Calculated properties

1. NiSi$_{2}$ in Fm$\bar{3}$m, No. 225, Ti incorporated on the Si sublattice: DFT-r2SCAN (remark: not checked against measurements; the real crystal may never be dilute in its defects) formation energy relative to the most stable Ti site in the extreme Si-rich limit, where a native defect has zero formation energy 0.73 eV